tetragonal SrY$_{2}$F$_{8}$ in P4/mmm, sulfur dopant on a fluorine site ($\mathrm{S_{F}}$), 1 out of 24 by r²SCAN+rVV10 => total spin magnetic moment of the cell 1 Bohr magnetons, highest spin magnetic moment among all atomic sites 0.780 Bohr magnetons
Pb4SnSTe4 in Cm by HSE03 => calculated band gap E$_{g}$ 0.66 eV
CuSn4 in P4/nbm, (100) surface, 12.6 Å film by r2SCAN meta-GGA (remark: doubtful: the cells may differ in a second way, such as a distortion that only some of them made, so their differences needn't come from the stated change) => vertical distance between the film's topmost and bottommost nuclei 11.82 Å
Ba2Sr7 in P-3m1 by WC => average DOS within approximately ±0.2 eV of the Fermi level 1.015 states/eV per atom
reidite (ZrSiO$_{4}$) in I4$_{1}$/a, antimony dopant on a zirconium site ($\mathrm{Sb_{Zr}}$), 1 out of 4 by DFT (PBEsol) (remark: doubtful) => total spin magnetic moment of the cell 0.136 Bohr magnetons, highest spin magnetic moment among all atomic sites 0.032 Bohr magnetons
monoclinic InGa$_{4}$Al$_{3}$As$_{8}$ in Pm, iron dopant on a gallium site ($\mathrm{Fe_{Ga}}$) (site 4 of 4), 1 out of 16 by BEEF-vdW => total spin magnetic moment of the cell 5 Bohr magnetons, highest spin magnetic moment among all atomic sites 3.388 Bohr magnetons
W3AgRh8 in P1, far pair by HISS (remark: doubtful: the average over energy may be far from the value at the Fermi level itself, and can even change the other way) => average DOS within approximately ±0.4 eV of the Fermi level 0.419 states/eV per atom
rhombohedral Co$_{3}$Ni (11-20) surface in R-3m, 6.1 Å thin film by DFT (PBEsol) => calculated band gap E$_{g}$ 0.00 eV